Simulation summary

1. CaTiAsBr (space group Pmm2), on the lattice of CaTiAsI: PBEsol mean nearest-neighbor separation 2.653 Å, avg. NN distance at the Br site (4 neighbors) 2.840 Å
2. orthorhombic VNbO4 (space group Cmmm), spins alternating (110) planes: PBE+U electronic DOS in a window of about ±0.4 eV centered on the Fermi energy 0.342 states/eV per atom, maximum local spin moment 1.652 μB
3. orthorhombic tridymite (SiO2) (space group C2221), +1.2% uniaxial strain along [100]: LDA E_strained − E_unstrained 0.368 meV atom⁻¹, applied uniaxial stress (σ > 0 for tension) 0.733 GPa
4. hexagonal LiPt2Sn (space group P63/mmc), +1.5% biaxial strain in the (0001) plane: MACE-MPA-0 (machine-learned potential) cell volume per atom 18.4 Å³/atom
5. MoPt (space group P-6m2): PBEsol cell volume per atom 15.0 Å³/atom
6. MoReS4, free-standing 2D crystal, +1.5% biaxial strain in its plane: MS2 vacuum work function 4.54 eV
7. tetragonal HfV3N4 (space group P4/mmm): GFN1-xTB (tight binding) (remark: without LO-TO splitting) top zone-centre optical mode 555 1/cm
8. willemite-II Si3N4: GFN1-xTB (tight binding) total-energy difference E − E_Fd-3m 37.39 meV atom⁻¹
9. tetragonal MgGeO2 (space group P4mm): LDA hole eff. mass (directional harmonic avg.) 1.623 m_0
10. orthorhombic RuNbO4 (space group Cmmm): LDA magnetic moment per atom 0.13 μB per atom
11. trigonal Ga2AlN2As (space group P3m1): PBE electronic DOS in a window of about ±0.2 eV centered on the Fermi energy 0.154 states/eV per atom
12. Nb3Mo3C2N4 (space group P-3m1): PET-MAD-S 1.6 (machine-learned potential) elastic constant C44 217.8 GPa, νH 0.260, speed of sound (longitudinal, polycrystalline) 7.672 km s⁻¹, transverse acoustic velocity vT in polycrystalline form 4.372 km s⁻¹, Debye temperature (elastic) 656.3 K
13. monoclinic HfWO5 (space group C2), +2.4% biaxial strain in the (100) plane: r2SCAN E_strained − E_unstrained 11.37 meV atom⁻¹, mean in-plane stress σ∥ (positive = tensile) 6.367 GPa
14. monoclinic YLuSi2O7 (space group C2), +1.6% biaxial strain in the (001) plane: PBE calculated band gap 4.58 eV
15. Ag5CuSn2 (space group Pm), -3% uniaxial strain along [100]: PBE distance from tin to the furthest atom in its first coordination sphere 3.188 Å, ⟨ε⊥⟩ 1.245 %
16. trigonal In2AlGaSSe3 (space group P3m1), +0.8% uniaxial strain along [1-100]: PBE+D3(BJ) cell length a 3.855 Å, lattice parameter c 16.33 Å, density ρ 4.728 g/cm³, mean nearest-neighbor separation 2.536 Å, shortest Se–neighbor distance in the first coordination shell 2.480 Å, distance from selenium to the furthest atom in its first coordination sphere 2.625 Å
17. rhombohedral PbSi9 (space group R3m), at 4 GPa: PBE cell volume per atom 21.1 Å³/atom
18. tetragonal Lu6ZnGeC2 (space group P4/mmm): PBEsol formation enthalpy -0.51 eV/atom
19. TiTaAl6 (space group Cmmm), -3% biaxial strain in the (001) plane: r2SCAN electronic DOS in a window of about ±0.2 eV centered on the Fermi energy 0.275 states/eV per atom
20. hexagonal InB5P6 (space group P-62m): LDA (remark: doubtful) electronic DOS in a window of about ±0.4 eV centered on the Fermi energy 0.069 states/eV per atom
21. tetragonal HfTiSi2O8 (space group I-4m2), +2.4% biaxial strain in the (001) plane: GW (G0W0@PBEsol) calculated band gap 4.28 eV
22. Ta3NbO10 (space group Amm2): PBEsol cell length a 7.141 Å, unit-cell edge length b 7.150 Å, lattice parameter c 9.480 Å, density ρ 5.460 g/cm³, mean nearest-neighbor separation 1.870 Å, shortest Ta–neighbor distance in the first coordination shell 1.867 Å
23. cubic Cs2CuAlI6 (space group Fm-3m): PBE density ρ 4.856 g/cm³, mean nearest-neighbor separation 3.096 Å, cell length a 11.52 Å, avg. NN distance at the I site (2 neighbors) 2.880 Å
24. orthorhombic Ga2AlP3 (space group Cmc21), +2.4% biaxial strain in the (100) plane: PET-OMat-S (machine-learned potential) E_strained − E_unstrained 12.43 meV atom⁻¹, mean in-plane stress σ∥ (positive = tensile) 3.866 GPa